When the abstraction In(CH3)3(g) + O(g) → In(CH2)(CH3)2(g) + OH(g) is calculated with transition-state theory with Eckart tunneling on PW6B95-D3(BJ)//ωB97X-D3(BJ) (remark: in ωB97M-V at 300 °C it's limited by collisions, so only an upper bound; overstated, as the saddle lies below the reactants; the pair may be trapped as a complex), the base-10 logarithm of the limiting high-pressure rate constant k_∞ in cm³ molecule⁻¹ s⁻¹ at 100 °C is -9.2, the base-10 logarithm of the limiting high-pressure rate constant k_∞ in cm³ molecule⁻¹ s⁻¹ at 200 °C is -9.2, the base-10 logarithm of the limiting high-pressure rate constant k_∞ in cm³ molecule⁻¹ s⁻¹ at 300 °C is -9.1 and the base-10 logarithm of the limiting high-pressure rate constant k_∞ in cm³ molecule⁻¹ s⁻¹ at 400 °C is -9.1.
When the reaction CH2CHCH2* + O* → CH2CHCH* + OH* on Ir(100) is calculated with r2SCAN+rVV10//rev-vdW-DF2 (remark: the same calculation in rev-vdW-DF2 missed its lab check), the ΔE‡ from the separately adsorbed reactants is 0.93 eV.
We ran HSE06 hybrid DFT on a pair made of a Ti substitutional on Hf and an Al substitutional on Si in zircon-type hafnium silicate (minimum-energy configuration at every charge state) (remark: the supercell may bias an open shell's anisotropy; not checked against measurements) and found that its ΔE^f (q = 0, hydrostatic, ΔV/V_0 = -1.5%) is -38 meV, its ΔE^f (q = 0, hydrostatic, ΔV/V_0 = +1.5%) is 30 meV, its strain-induced shift in formation energy under -2% in-plane biaxial strain on (001), charge state q = 0 is -246 meV, its strain-induced shift in formation energy under +2% in-plane biaxial strain on (001), charge state q = 0 is 177 meV, its formation enthalpy change of the defect in charge state 0 with uniaxial loading along [100] to -1% strain, preferred orientation is -88 meV and its formation enthalpy change of the defect in charge state 0 with uniaxial loading along [100] to +1% strain, preferred orientation is 13 meV.
When one S atom on free-standing graphene with a trivacancy is calculated with HSE06-D3(BJ) on r2SCAN+rVV10 geometries (remark: r2SCAN+rVV10 missed the one such barrier measured; bonds of the sheet break open; the top is a crossing of two spin states, not a saddle; partly strain, at r2SCAN+rVV10's lattice constant), the energy of the membrane-crossing transition state relative to the separated atom and sheet is -5.79 eV and the energy at the highest point of the path through the sheet, relative to an adatom on the pristine sheet is -5.26 eV.
When the homogeneous gas reaction WBr5 + SiCl3 → WBr4 + SiBrCl3 (abstraction route) is calculated with ωB97M-V//ωB97X-D3(BJ) (remark: this method missed its lab check on transition metals' reaction enthalpies; strong spin-orbit coupling is left out), the heat of reaction ΔH at 298 K is -223.4 kJ mol⁻¹, the molar Gibbs energy change on reaction at 100 °C and a pressure of 1 bar is -217.7 kJ mol⁻¹, the molar Gibbs energy change on reaction at 200 °C and a pressure of 1 bar is -215.7 kJ mol⁻¹, the molar Gibbs energy change on reaction at 300 °C and a pressure of 1 bar is -213.5 kJ mol⁻¹ and the molar Gibbs energy change on reaction at 400 °C and a pressure of 1 bar is -211.3 kJ mol⁻¹.
We ran r2SCAN with a full core hole on an O atom (neighbours Ga at 1.86 Å (which has 5 O), Ga at 2.05 Å (5 O), In at 2.13 Å (5 O); 1.92 Å from the defect) at an O vacancy (charge +2; the missing O was bonded to 3 Ga; nearest metals Ga at 1.8 Å, Ga at 2.1 Å, Ga at 2.3 Å, In at 2.8 Å and Ga at 3.3 Å) in amorphous In-Ga-Zn oxide (In:Ga:Zn = 1:4:1) (1 eV broadening, energy scale calibrated to ZnO's measured peak) (remark: such values missed their lab check; a learned potential made the glass; includes a lasting rearrangement of the glass) and found that its O K-edge absorption onset at a cross section of 0.25 Mb is 531.82 eV, its E_centroid (O K-edge XAS, 528–548 eV) is 538.55 eV, its O K-edge XAS peak position (1st of 3 peaks) is 534.6 eV, its O K-edge photoabsorption peak location (no. 2 of 3) is 539.1 eV and its O K-edge absorption peak energy (3rd of 3 peaks) is 547.4 eV.
We ran ωB97M-V/SMD//B3LYP-D4 on the aqueous-phase H3PO4 attack that cleaves the Hf–O bond of the Hf-silicate model cluster HfF3-OSi(OH)3 (with 3 extra explicit water molecules and 1 M etchant, route where the new group first attaches to the metal) (remark: this method missed its lab check; includes the metal's uptake of water; the metal may hold too few waters; forms with a further bridge, which can be much lower, were left out) and found that its relative Gibbs energy of TS4 (Hf-O bond breaking, 25 °C, separated reactants set to zero) is -65.9 kJ mol⁻¹.
We ran HSE06 hybrid DFT on a pair made of a Si substitutional on Al and a Ge substitutional on Al in aluminum nitride (charge +1, spin 1/2, about Cs symmetry, nucleus: Al with 4 N at 1.88 to 1.90 Å, 3.13 Å from the atom with the most spin, mean of 2 alike) (remark: this charge is never the stable one; the isotropic part lacks core polarization) and found that its smallest-magnitude principal component of A(²⁷Al) is -9.11 MHz, its principal ²⁷Al hyperfine coupling of second-largest magnitude is -9.95 MHz and its principal ²⁷Al hyperfine coupling of largest magnitude is -10.5 MHz.